Within r2SCAN, NaLiRhCl$_{6}$ [P$\bar{3}$1c] is found to have a calculated energy gap E$_{g}$ in the insulating spin channel of 2.28 eV.
Within r2SCAN, K$_{3}$MoH$_{8}$ [I$\bar{4}$2m] is found to have an atomic volume of 14 Å^3/atom.
Rh$_{4}$ZnAl$_{5}$ [P4/mmm] was studied in r2SCAN (remark: metallic, and in good metals electrons carry most of the heat), where its K/G equals 2.08, its P-wave velocity V$_{P}$ equals 6.22 km/s, its transverse sound velocity equals 3.37 km/s, its Debye-averaged speed of sound equals 3.76 km/s, its θ$_{D}$ equals 470 K and its κ$_{min}$ equals 1.3 W m⁻¹ K⁻¹.
Ca$_{2}$PtCu$_{3}$Ge$_{4}$ [P$\bar{4}$m2] was studied in r2SCAN, where its electric field gradient V$_{zz}$ at Ca equals 0.38 ×10²¹ V/m², its EFG asymmetry parameter η at the Ca site equals 0.94, its magnitude of the Ca quadrupole coupling constant equals 0.373 MHz and its maximum calcium nuclear quadrupole resonance (NQR) frequency equals 0.072 MHz.
Within r2SCAN+U, BiCrO$_{4}$ [Cmcm] is found to have an abs(m$_{spin}$) on Cr (SOC) of 0.76 μB.
C$_{4}$H$_{4}$AgF$_{4}$N$_{2}$NbO [Cmce] was studied in r2SCAN+rVV10 shifted to the HSE06 gap, where its real part of the refractive index for E ∥ a at 589 nm equals 1.84, its n (E ∥ b, λ = 589 nm) equals 1.71 and its refractive index at 589 nm for light polarized along c equals 1.81.
Within r2SCAN with spin–orbit coupling, Ca$_{3}$Y$_{2}$Si$_{3}$O$_{12}$ [Ia$\bar{3}$d] is found to have a r2SCAN band gap with spin-orbit coupling of 4.49 eV.
Within r2SCAN, Cs2K2RuO4 [C2/m] is found to have an atomic volume of 22 Å^3/atom.